Calculated properties

gas-phase electron-impact dissociative ionization SiOClBr + e⁻ → Cl⁺ + SiOBr + 2e⁻
functional: r²SCAN-D4//ωB97X-D3(BJ)
remark: not checked against measurements
minimum energy thermochemically required for the reaction at 0 K: 17.20 eV

gas-phase dissociative ionization e⁻ + C3F8 → n-C3F7⁺ + F + 2 e⁻, parent molecule: octafluoropropane
functional: PBE0-D3(BJ)//ωB97X-D3(BJ)
minimum energy thermochemically required for the reaction at 0 K: 14.30 eV

gas-phase negative ion formation via e⁻ + TiOI₂ → TiOI⁻ + I
functional: ωB97M-V//ωB97X-D3(BJ)
remark: not checked against measurements; unsure, as CCSD(T) disagrees
minimum energy thermochemically required for the reaction at 0 K: 1.19 eV

the gas-phase dissociative ionization e⁻ + FeCl2(CO) → FeCl2 + CO⁺ + 2 e⁻
functional: B2GP-PLYP-D3(BJ)//ωB97X-D3(BJ)
remark: not checked against measurements
minimum energy thermochemically required for the reaction at 0 K: 14.53 eV

the gas-phase dissociative electron attachment e⁻ + As(SiMe3)Cl2 → As(SiMe3)Cl⁻ + Cl
functional: ωB97M-V//ωB97X-D3(BJ)
remark: not checked against measurements
minimum energy thermochemically required for the reaction at 0 K: 1.49 eV

gas-phase negative ion formation via e⁻ + ZrBr₄ → ZrBr₃⁻ + Br
functional: r²SCAN-D4//ωB97X-D3(BJ)
remark: not checked against measurements; a ground state's spin is unsure
minimum energy thermochemically required for the reaction at 0 K: 2.80 eV

gas-phase dissociative ionization e⁻ + GeMe2Cl2 → GeMeCl2 + CH3⁺ + 2 e⁻
functional: r²SCAN-D4//ωB97X-D3(BJ)
remark: not checked against measurements
minimum energy thermochemically required for the reaction at 0 K: 13.23 eV

the gas-phase dissociative electron attachment e⁻ + Nb(O)Me3 → NbMe3 + O⁻
functional: PBE0-D3(BJ)//ωB97X-D3(BJ)
remark: not checked against measurements
minimum energy thermochemically required for the reaction at 0 K: 6.48 eV